Calculated properties

Calculations on MgCdY6Al4 (space group P4/mmm, no. 123) (1 + 1 superlattice) with PET-OMat-S (machine-learned potential) yield a bulk modulus of 57 GPa. With DFT-PBEsol, we obtain for Co2AgSn (space group P4/mmm, no. 123) a shear modulus (Hill average) of 61.95 GPa, a Young's modulus (Hill average) of 165.4 GPa, an elastic constant C11 of 262.2 GPa, an elastic constant C12 of 89.07 GPa, an elastic constant C13 of 154.7 GPa and an elastic constant C33 of 183.6 GPa. With TASK, we obtain for a 2D slab of NiO2 (two layers, turned 180°, O over Ni) an ionization energy of 8.5 eV. Calculations on HfNiAuSi2 (space group I-4m2, no. 119) with RPA@r2SCAN yield an energy of formation of -0.3 eV/atom. With DFT-r2SCAN, we obtain for Ba6SnGeO2 (space group Pmma, no. 51) (2 + 2 superlattice) an energy of formation of -1.6 eV/atom. Calculations on a 2D slab of LaFI2 (two layers, turned 180°, I over F) with r2SCAN+D3(BJ) yield a binding energy of the two layers of 0.200 J/m². Calculations on LaAg2AlIn (space group P4/mmm, no. 123) (2 + 2 superlattice) with DFT-r2SCAN yield a density of 7.140 g/cm³, a mean distance to the nearest neighbour of 2.815 Å, a lattice constant a of 4.613 Å, a lattice constant c of 10.85 Å, a mean distance from Al to its 5 nearest neighbours of 2.616 Å and a mean distance from In to its 5 nearest neighbours of 2.754 Å. Calculations on 4H-GeC (space group P63mc) with GFN1-xTB (tight binding) yield a volume of 12 Å³/atom.